First-principles data

TiAgZn4 [P4/mmm] by r2SCAN → magnetic moment 0.00 μB/atom
L21 Ru2SiV by r2SCAN → magnetic moment 0.00 μB/atom
CeCr2IO8 [Cmmm, #65] by r2SCAN → magnetic moment 0.00 μB/atom
InNTi3 [Cmmm, #65] by r2SCAN → magnetic moment 0.07 μB/atom
GeMoO2 [P2/c, #13] by r²SCAN+U → magnetic moment 0.00 μB/atom
AuPd8Pt3 [P-1, #2] by r2SCAN → magnetic moment 0.36 μB/atom
CoTiWO6 [P-31c] by r²SCAN+U → magnetic moment 0.00 μB/atom
Br6LiNaV [C2, #5] by r²SCAN+U+rVV10 → magnetic moment 0.11 μB/atom